First-principles data

| Crystal | Space group | Theory | Remark | Result | measured |
|---|---|---|---|---|---|
| LuNiPb | P6_3mc | PBEsol+DMFT | - | largest lasting moment of a d shell in the paramagnet 0.127 μB; largest instantaneous moment of a d shell 0.997 μB; mass enhancement of the quasiparticles 1.290 | - |
| AlHf7N2 | Fm-3m | BEEF-vdW | - | volume 17.8 Å³/atom | - |
| MnFe8Pt2Ni | Pmm2 | GGA-PBEsol | doubtful | formation energy -0.03 eV/atom | - |
| Li3Ni7 | C2/m | GGA-PBEsol | - | volume 10.5 Å³/atom | - |
| ordered Hg0.25Cd0.75Te | R3m | PBEsol+D3(BJ) | - | theoretical smallest direct gap 0.236 eV | Hg0.25Cd0.75Te (alloy, F-43m): optical gap = 1.03 eV (film, electrodeposited, annealed at 300 C, optical absorption) |
| IrW3 | Pm-3n | MACE-MPA-0 (machine-learned potential) | - | formation energy -0.06 eV/atom | - |
| WMoCo | Imm2 | HSE | - | volume 13.9 Å³/atom | - |
| AuCaGa | Pnma | r²SCAN | - | density of states within about 0.4 eV of the Fermi level 0.455 states/eV per atom | - |